Computed values

According to rev-vdW-DF2, the band of the O-H stretch of OH bonded to Ga (one mode per cell) at the reacting site before the step O-ZrCl3* + H2O → O-ZrCl2(OH)* + HCl (earlier: ZrCl4 binds at O-H and loses Cl as HCl) on a-InGaZnO₄ terminated by OH at an areal density of 6.9 nm⁻² (cell area 1.2 nm²) (remark: such values missed their lab check in r2SCAN+rVV10; one small patch, and a learned potential made the glass; other bonds also changed, which the equation doesn't show) has a harmonic wavenumber of 3665 cm-1.
At the r²SCAN+rVV10 level, the band of the C-H stretch of CH3 bonded to N (the higher in wavenumber of 2 such; one mode per cell) at the reacting site after the step SiMe3(NMe2) → SiMe3* + NMe2* on bare InP(110) (1.5 nm² cell) (remark: the product may have lower forms) shows a harmonic wavenumber of 2951 cm-1, an anharmonic wavenumber (Morse estimate) of 2820 cm-1 and a harmonic wavenumber with D in place of H of 2182 cm-1.
According to DFT-PBEsol, the band of the Ge-C stretch of CH3 bonded to Ge (mixed with the twist of GeH2 bonded to C and Si; 2 modes per cell) at the reacting site after the step GeH3CH3(g) → GeH2CH3* + H* (at the two atoms of one dimer (bare Si and bare Si)) on silicon (001) (clean, 2x1 reconstruction) (cell area 2.4 nm²) (remark: the product may have lower forms) has a harmonic wavenumber (intensity-weighted mean) of 573 cm-1.
According to r²SCAN+rVV10, the band of the wag of NH2 bonded to Hf and Si (mixed with the twist of NH2 bonded to Hf and Si; antisymmetric Si-N stretch of N bonded to Hf and two Si; the 2nd highest in wavenumber of 4 such; one mode per cell) at the reacting site after the step N-H* + HfI4 → N-HfI3* + HI on β-Si₃N₄(0001) with 6.0 NH₂/nm² and 6.0 NH/nm² (cell area 1.5 nm²) (remark: such values missed their lab check in r2SCAN+rVV10; the product may have lower forms) has a harmonic wavenumber of 1041 cm-1.